Computed values

Calculations on V15AsP64 [C2] with DFT (r2SCAN) (remark: the magnetic order is undecided) yield a net magnetic moment of 0.03 μB/atom. Calculations on orthorhombic tricobalt boride [Pnma, No. 62] with DFT (r2SCAN) yield a net magnetic moment of 1.06 μB/atom. Experiment gives it a saturation moment per atom of 0.84 μB (printed per 3d atom). Calculations on tetragonal Cd₂TeS [I4̄2d, No. 122] with r2SCAN+rVV10 yield a net magnetic moment of 0.00 μB/atom. Calculations on trigonal ZrRh₃Zn₂ [P3̄m1, No. 164] with DFT (r2SCAN) yield a net magnetic moment of 0.00 μB/atom. With DFT (r2SCAN), we obtain for monoclinic Ba₃RhZn₃ [C2/m, No. 12] a net magnetic moment of 0.00 μB/atom. With DFT (r2SCAN), we obtain for rhombohedral sodium metaborate [R3̄c, No. 167] a net magnetic moment of 0.00 μB/atom. Calculations on hexagonal YMn₆Ge₆ [P6/mmm, No. 191] with DFT (r2SCAN) yield a net magnetic moment of 0.00 μB/atom. With DFT (r2SCAN), we obtain for tetragonal Ca₂₇(SO)(O₂)₂₆ [I4mm, No. 107] a net magnetic moment of 0.00 μB/atom. With DFT (r2SCAN), we obtain for KPt3Ga2 [P6/mmm] a net magnetic moment of 0.00 μB/atom. With revTPSS, we obtain for trigonal Co₂GaGe₂ [P3̄m1, No. 164] a net magnetic moment of 0.00 μB/atom. Calculations on cubic Ca₃Ga₂Si₃O₁₂ [Ia3̄d, No. 230] with DFT (r2SCAN) yield a net magnetic moment of 0.00 μB/atom. With r2SCAN+rVV10, we obtain for tetragonal Ca₂OSe [P4/nmm, No. 129] a net magnetic moment of 0.00 μB/atom. With HSE06+D3, we obtain for BaMgTe2O7 [Ama2] a net magnetic moment of 0.00 μB/atom. With DFT (r2SCAN), we obtain for monoclinic Ca₃Al₂P₄ [C2/c, No. 15] a net magnetic moment of 0.00 μB/atom. With r2SCAN+rVV10, we obtain for G-La2Si2O7 [P21/c] a net magnetic moment of 0.00 μB/atom. With DFT (r2SCAN), we obtain for rhombohedral CsMo₆Se₇ [R3̄, No. 148] a net magnetic moment of 0.00 μB/atom.